{"compound": "hydroxylated (-111) surface of monoclinic HfO2 with 2.3 terminal and 2.3 bridging OH groups per nm²", "system": "surface O atom (bonded to Hf, and to V of the adsorbate; accepting an H bond from O; level with the adsorbate-free surface's top heavy atom) beside the adsorbed product of the step O-H* + VO(OiPr)3 → O-VO(OiPr)2* + iPrOH, coverage 0.76 per nm²", "method": "PBEsol ΔSCF on r²SCAN+rVV10 geometries", "remark": "its lab check passed, but had no case like this; the product may have lower forms", "O 1s BE (vs. E_vac of the adsorbate-free surface, one-point calibration to experiment) [eV]": 535.51, "O 1s core-level shift with respect to the substrate line [eV]": 0.17}